crystal  symmetry  system  method  remark  result
Si  -  Au_{Si}–In_{Si} center, charge -1, spin 1/2, about Cs symmetry, nucleus: Si with 4 Si at 2.35 to 2.37 Å, 2.36 Å from the atom with the most spin, mean of 2 alike  HSE06  the isotropic part lacks core polarization  isotropic hyperfine interaction with the ²⁹Si nucleus -14.0 MHz; anisotropic ²⁹Si hyperfine constant b (A∥ = a + 2b) -3.69 MHz
ordered AlSb0.125As0.875  F-43m, No. 216  Zn_{i}, an ordered alloy, with the pure elements as reservoirs  HSE06  a lower state may be missing; not checked against measurements  formation energy with the Fermi level at midgap 1.95 eV; equilibrium charge state for a mid-gap Fermi level 2 e; formation energy E_f of the defect with charge +2 for a Fermi level at the top of the valence band 0.28 eV; formation energy E_f of the defect with charge +1 for a Fermi level at the top of the valence band 1.23 eV; formation energy E_f of the defect with charge 0 for a Fermi level at the top of the valence band 2.37 eV
the reaction Rh(CH2CHCH2)(CO)2* → Rh(CH2CHCH2)(CO)* + CO* on Si-terminated MnP-type RhSi(011) (axes b < a < c) precovered with 7.6 I per nm²  -  1.58 nm² cell  RPBE//rev-vdW-DF2  an adsorbed state may be short-lived; the reactant is unbound in this method, so this means little  activation barrier relative to the adsorbed reactant 1.17 eV
reduction [TiF(H2O)5]³⁺ + e⁻ = [TiF(H2O)5]²⁺ in aqueous solution  -  -  PBE0-D3(BJ)/SMD//B3LYP-D4 with no outer waters and a literature proton hydration energy  the same calculation in ωB97M-V/SMD missed its lab check; the method's mean absolute error on like measurements is 0.38 V  standard-state reduction potential referenced to SHE 1.74 V
zinc-blende GaAs  F-43m  W on Ga's site, charge +1, spin 1, about Td symmetry, nucleus: W with 4 As at 2.46 Å, part of the defect and with the most spin  PBEsol on HSE06 geometries  -  Voronoi spin population of the atom 1.413 electrons
zero-bias junction of FE Hf0.5Zr0.5O2(001) (Pca2_1) with O-terminated IrO2(100) on both sides  -  8 cation planes thick, ordered alloy, rutile IrO2 strained to fit the film, abrupt single-domain model, polarization counted from cubic fluorite, with 1 O added for each outermost cation at its top interface, polarized toward the top interface  PBEsol on r2SCAN+rVV10 geometries  not checked against measurements; carriers spilled into the film in r2SCAN+rVV10, so barriers and fields reflect a pinned band edge, not the interface  out-of-plane electric field in the film (negative when opposite to the polarization) 7.5 MV/cm
alpha-Al2O3  R-3c, No. 167  Hf_{Al}–Zn_{Al} center, charge -1, spin 1/2, about C1 symmetry, nucleus: O with 2 Al at 1.78 to 1.88 Å, 1 Zn at 1.96 Å and 1 Hf at 2.13 Å, 2.13 Å from the atom with the most spin  HSE06  -  ¹⁷O A-tensor eigenvalue of smallest magnitude -7.37 MHz; ¹⁷O principal hyperfine coupling constant (middle by magnitude) -7.60 MHz; principal component of A(¹⁷O) with the largest absolute value -18.9 MHz; A_iso^core(¹⁷O) 1.57 MHz
diamond (C)  -  Si_{C}–V_{C} center, net spin 1 μB at charge +1 and 2 μB at charge 0  HISS  such values missed their lab check  relaxation energy in charge state +1, from the equilibrium geometry of charge state 0 0.11 eV; HR factor, q = +1, starting at the q = 0 geometry 1.7; accepting-mode phonon energy ħΩ for charge state +1, along the +1/0 configuration coordinate 64 meV; relaxation energy in charge state 0, from the equilibrium geometry of charge state +1 0.15 eV; HR factor, q = 0, starting at the q = +1 geometry 2.0; accepting-mode phonon energy ħΩ for charge state 0, along the +1/0 configuration coordinate 75 meV